| compound | space group | system | method | remark | result |
|---|---|---|---|---|---|
| SnGeSi14 | I-4m2 | neutral silicon-site vacancy (VSi) (next to 1 Ge and 3 Si), periodic cell with 32 atoms | DFT (PBEsol) | - | mean radial displacement of the defect's first coordination shell (positive outward) -0.113 Å; maximum host-atom displacement 0.317 Å |
| YHBrI | P-3m1 | isolated sheet, number of layers: 3 | r2SCAN+D3(BJ) | - | m_e* 1.35 m_0 |
| FeGa5 | I4/mcm | indium-on-gallium substitution (InGa) (2-fold site), 1/20 substitution | PBEsol+SOC | - | density of states within about 0.4 eV of the Fermi energy 0.619 states/eV per atom; maximum absolute local orbital moment 0.054 Bohr magnetons |
| FeCoNi2 | P-3m1 | (10-10)-oriented surface, 4.3 Å thick film | DFT (r2SCAN) | - | net magnetic moment μ 1.53 Bohr magnetons per atom |
| Hf5CN4 | I4/mmm | (110)-oriented surface, 9.0 Å thick film | DFT (LDA) | doubtful: it includes the strain energy of another functional's geometry | γ_surf 2.06 J/m^2 |
| PdNiP | P4/nmm | (100) surface, 3.6 Å film | PBEsol+DMFT | - | computed bandgap 0.00 eV |
| LaPd5Al2 | I4/mmm | (100)-oriented surface, 6.2 Å thick film | hybrid DFT (HSE06) | doubtful | density of states within about 0.2 eV of the Fermi energy 0.281 states/eV per atom |
| Ga2SSeTe | Cm | (010) surface, 9.7 Å film | DFT (LDA) | - | ionisation energy 5.68 eV |
| NbW3 | Fm-3m | neutral niobium-site vacancy (VNb), 32-atom supercell, W-rich conditions | MS1 | doubtful: it includes the strain energy of another functional's geometry | defect formation energy 4.46 eV |
| Sr3Ni3Ga4 | R3m | (11-20)-oriented surface, 5.1 Å thick film | r2SCAN+rVV10 | doubtful: it includes the strain energy of another functional's geometry | γ_surf 1.18 J/m^2 |
| PtAgO2 | P2/m | - | DFT (r2SCAN) | - | mass per unit volume 10.20 g/cm³; mean NN distance 2.063 Å; unit-cell edge length a 6.244 Å; unit-cell parameter b 3.099 Å; unit-cell parameter c 6.371 Å; conventional-cell β 117.8 ° |
| Au8MgIn15 | F-43m | - | DFT (r2SCAN) | - | unit-cell edge length a 13.09 Å |
| Ru3RhAl8 | C2/m | - | optB86b-vdW | - | density of states within about 0.4 eV of the Fermi energy 0.337 states/eV per atom |
| Ge | P-3m1 | - | hybrid DFT (HSE06) | - | computed largest E_g near the Fermi energy 0.394 eV; computed energy of the lowest unoccupied state relative to the highest occupied state 0.394 eV |
| MgAg14Al | Amm2 | - | DFT (PBEsol) | - | unit-cell edge length a 9.265 Å; unit-cell parameter b 5.943 Å; unit-cell parameter c 9.676 Å |
| Zn7S4Se3 | Cm | neutral S interstitial, 28-atom cell | DFT (PBEsol) | - | computed largest E_g near the Fermi energy 1.614 eV; computed energy of the lowest unoccupied state relative to the highest occupied state 1.614 eV |